formula  space group  case  theory  result
W4S4Te3Se  Cm  -1.6% uniaxial strain along [010]  r²SCAN+D3(BJ)  longest W–X distance (X = first-shell neighbor) 2.700 angstrom; mean transverse normal strain 0.281 %
barium ruthenium oxide BaRuO4  I41/amd, no. 141  on the lattice of CaRuO4  HSE06  magnetization M 0.0 μB/atom
La2Zn5Ga3  P-4m2  -  r²SCAN  a-axis length 4.301 angstrom; c 10.54 angstrom; ρ 6.929 g/cc; average nearest-neighbor distance 2.674 angstrom
scandium chromium germanide ScCr2Ge2  I4/mmm, no. 139  -0.5% biaxial strain in the (001) plane  PET-OMat-S (machine-learned potential)  volume 16 Å^3/atom
Ta2CoZn  P4/mmm  -  r²SCAN+rVV10  calculated energy gap 0.0 eV
BeCd6S3Te4  R3m, no. 160  at 4 GPa  HSE06  volume 27 Å^3/atom
rubidium lithium selenide RbLiSe  P4/nmm, no. 129  +1.2% uniaxial strain along [100]  rev-vdW-DF2  strain energy per atom 0.457 meV atom⁻¹; σ (uniaxial, tension positive) 0.450 GPa
HfAc2N2S2  I4/mmm, no. 139  -1.5% uniaxial strain along [001]  PBEsol  hole conductivity effective mass (directional harmonic mean) 0.339 m₀; strain energy per atom 2.567 meV atom⁻¹; σ (uniaxial, tension positive) -2.804 GPa
strontium nickel oxide Sr2NiO4  Fd-3m, no. 227  -  HSE06  maximum spin magnetic moment on a single atom 2.063 μ_B
ordered Sn0.75Si0.25SSe  P2/m, no. 10  +1.5% biaxial strain in the (100) plane, other dimensions held  HSE06+D3  average nearest-neighbor distance 2.521 angstrom; distance from sulfur to the closest atom in its first coordination shell 2.314 angstrom; longest S–X distance (X = first-shell neighbor) 2.584 angstrom
cadmium selenide CdSe  I-43m, no. 217  on the lattice of HgSe  r²SCAN  average nearest-neighbor distance 2.601 angstrom; mean distance d_avg of the 4 nearest atoms from the Cd site 2.698 angstrom
V3Mo3Sb2  R32  -  RPA@r²SCAN  heat of formation -0.2 eV atom⁻¹